When Au1 Co1 P1 (P4/nmm, tetragonal) is calculated with LDA, the formation energy from the elements is -0.2 eV per atom.
We ran PBEsol on ZnSe (P42/mnm) and found that its formation energy from the elements is -0.6 eV per atom. When ZnSe (F-43m) is measured, the formation enthalpy is -159.1 kJ/mol (298 K).
We ran PBEsol on Ag2 Ge1 Hg1 Se3 Te1 (Cm, monoclinic) (under 1 GPa) and found that its average volume per atom is 26 Å^3/atom.
We ran LDA on Al2 Bi2 Ga1 P1 (P3m1, trigonal) and found that its average volume per atom is 27 Å^3/atom.
We ran PET-OMAD-S (machine-learned potential) on CSi2Ge3 (Imm2) and found that its average volume per atom is 18 Å^3/atom.
When Rh1 Y1 (P6_3/mmc, hexagonal) is calculated with r2SCAN+D3(BJ), the N(E) within ~0.2 eV of EF is 0.416 states/eV per atom and the ⟨vF⟩ is 4.618 10⁵ m/s.
When NiRhF6 (R-3) (+2.4% biaxial strain in the (0001) plane, other dimensions held) is calculated with r2SCAN, the lowest optical-branch frequency at the BZ center (negative for an imaginary mode) is 131.7 cm^-1.
We ran r2SCAN+rVV10 on Mo1 Si2 Zr1 (Pmc2_1, orthorhombic) and found that its average volume per atom is 16 Å^3/atom.